Calculated properties

According to PBEsol, the (100) surface plane of PtCu (space group C2/m) (film thickness 14.6 Å) has a density of states within about 0.2 eV of the Fermi energy of 0.840 states/eV per atom.

At the PW91 level, a thin film exposing the (100) face of ordered W0.5Mo0.5Si2 (t_film ≈ 8 Å, surface ∥ parent {001}_tet, As replacing the outermost Si) shows a density of states within about 0.2 eV of the Fermi energy of 0.715 states/eV per atom.

At the RPBE level, the (100) surface plane of PdNiGe (space group P4/nmm) (film thickness 3.6 Å) shows a density of states within about 0.2 eV of the Fermi energy of 0.522 states/eV per atom.

At the LDA (VWN) level, a (11-20) film of NbB2 (about 9 Å thick) shows a density of states within about 0.2 eV of the Fermi energy of 0.316 states/eV per atom.

According to rev-vdW-DF2, WMoGe2Si2 (space group C2/m) has a density of states within about 0.2 eV of the Fermi energy of 0.159 states/eV per atom.

At the r2SCAN level, TiWGa6 (space group C2/m) shows a density of states within about 0.2 eV of the Fermi energy of 0.219 states/eV per atom.

At the optB88-vdW level, the (11-20) surface plane of Ti2AlC MAX phase (space group P63/mmc) (film thickness 4.6 Å) shows a density of states within about 0.2 eV of the Fermi energy of 0.833 states/eV per atom.

At the PBE level, the (001) surface plane of B27 titanium monosilicide (film thickness 7.5 Å) shows a density of states within about 0.2 eV of the Fermi energy of 1.065 states/eV per atom.

At the PBEsol level, the (110) surface plane of ScAg2Al (space group Fm-3m) (film thickness 4.6 Å) shows a density of states within about 0.2 eV of the Fermi energy of 0.611 states/eV per atom.

According to PBEsol, the (110) surface plane of MoNiSi (space group F-43m) (film thickness 7.8 Å) has a density of states within about 0.2 eV of the Fermi energy of 1.128 states/eV per atom, a spin polarisation of the electronic states near the Fermi level of 24.08 % and a maximum spin magnetic moment on a single atom of 0.598 μB.

At the PBEsol level, the (10-10) surface plane of CoPd (space group R-3m) (film thickness 6.1 Å) shows a density of states within about 0.2 eV of the Fermi energy of 1.230 states/eV per atom, a spin polarisation of the electronic states near the Fermi level of -75.53 % and a maximum spin magnetic moment on a single atom of 1.944 μB.

According to vdW-DF2, the (11-20) surface plane of Ti2PBr (space group P-6m2) (film thickness 5.1 Å) has a density of states within about 0.2 eV of the Fermi energy of 0.933 states/eV per atom.

At the PBEsol level, the (100) surface plane of CoNiSi4 (space group Pmmn) (film thickness 5.7 Å) shows a density of states within about 0.2 eV of the Fermi energy of 0.492 states/eV per atom.

According to PBE, the (0001) surface plane of Ta2NbCo9 (space group P-3m1) (film thickness 18.9 Å) has a density of states within about 0.2 eV of the Fermi energy of 1.251 states/eV per atom.

According to PBEsol, the (110) surface of RuRh2Co2 (space group I4/mmm) (7.5 Å film) has a density of states within about 0.2 eV of the Fermi energy of 1.397 states/eV per atom, a spin polarisation of the electronic states near the Fermi level of -23.72 % and a maximum spin magnetic moment on a single atom of 1.883 μB.

At the LDA level, the (0001) surface plane of PbTi3 (space group P63/mmc) (film thickness 7.0 Å) shows a density of states within about 0.2 eV of the Fermi energy of 2.010 states/eV per atom.

According to PBEsol, the (100) surface plane of γ-CuTi-type TiAg (film thickness 8.6 Å) has a density of states within about 0.2 eV of the Fermi energy of 0.856 states/eV per atom.

According to PBEsol, the (100) surface plane of D022 vanadium trialuminide (film thickness 5.7 Å) has a density of states within about 0.2 eV of the Fermi energy of 0.703 states/eV per atom, a spin polarisation of the electronic states near the Fermi level of -15.53 % and a maximum spin magnetic moment on a single atom of 0.680 μB.

At the PBE level, the (11-20) surface plane of NbSiC2 (space group R3m) (film thickness 9.6 Å) shows a density of states within about 0.2 eV of the Fermi energy of 0.327 states/eV per atom.

According to r2SCAN, the (11-20) surface plane of NiCu3 (space group R-3m) (film thickness 5.0 Å) has a density of states within about 0.2 eV of the Fermi energy of 0.504 states/eV per atom, a spin polarisation of the electronic states near the Fermi level of -25.86 % and a maximum spin magnetic moment on a single atom of 0.672 μB.

According to PBE, the (010) surface plane of AuCuIn8 (space group C222) (film thickness 6.0 Å) has a density of states within about 0.2 eV of the Fermi energy of 0.511 states/eV per atom.

At the PBE level, W2Si3Ge (space group Amm2) shows a density of states within about 0.2 eV of the Fermi energy of 0.124 states/eV per atom.

At the r2SCAN level, TiPdGe (space group P-62m) shows a density of states within about 0.2 eV of the Fermi energy of 0.431 states/eV per atom.

At the PBEsol level, SiSn (space group Cm) (remark: doubtful) shows a density of states within about 0.2 eV of the Fermi energy of 0.073 states/eV per atom.

At the PBE level, TaSi3C4 (space group P3m1) shows a density of states within about 0.2 eV of the Fermi energy of 0.340 states/eV per atom.

At the LDA level, a sheet of HfTe2 (space group P-3m1) (2 layers) shows a density of states within about 0.2 eV of the Fermi energy of 0.285 states/eV per atom.

At the PBEsol level, the (110) surface plane of ordered Hf0.5Zr0.5N (space group P4/mmm) (film thickness 6.9 Å) shows a density of states within about 0.2 eV of the Fermi energy of 0.323 states/eV per atom.

At the PBEsol level, a thin film exposing the (100) face of Pd3In (t_film ≈ 8 Å, surface ∥ parent {110}_tet, Mg replacing the outermost In) shows a density of states within about 0.2 eV of the Fermi energy of 0.725 states/eV per atom.

At the PBEsol level, the (10-10) surface of MoP (space group P63/mmc) (8.3 Å film) shows a density of states within about 0.2 eV of the Fermi energy of 0.677 states/eV per atom.

According to r2SCAN, the (010) surface plane of ordered Zr0.5Ti0.5Si (space group Pmn21) (film thickness 13.5 Å) has a density of states within about 0.2 eV of the Fermi energy of 0.485 states/eV per atom.

According to PBE, a 2D form of VS2 (vanadium(IV) sulfide) (space group P-3m1) (4-layer) has a density of states within about 0.2 eV of the Fermi energy of 0.680 states/eV per atom.

According to PBE, a thin film exposing the (100) face of NbMnGe4 (t_film ≈ 8 Å, surface ∥ parent {001}_tet, Sn replacing the outermost Ge) has a density of states within about 0.2 eV of the Fermi energy of 0.668 states/eV per atom, a spin polarisation of the electronic states near the Fermi level of -10.03 % and a maximum spin magnetic moment on a single atom of 2.398 μB.